Simulation summary

formula  symmetry  functional  result
K$_{2}$AuSb  No. 63  r²SCAN  ΔH$_{f}$ -0.6 eV per atom
CuV$_{5}$O$_{12}$  No. 12  r²SCAN+U with independent particles and r²SCAN+U's gap, at long wavelengths  IPA birefringence Δn(0) in the static limit 0.446; zero-frequency IPA refractive index n(0) 2.87